gas-phase oxidative addition Rh(EtCp) + NH3 → RhH(EtCp)(NH2) | r2SCAN-D4//ωB97X-D3(BJ) (remark: the same calculation in ωB97M-V missed its lab check on activation energies) | singlet TS enthalpy relative to isolated reactants (T = 298 K) -19.0 kJ mol⁻¹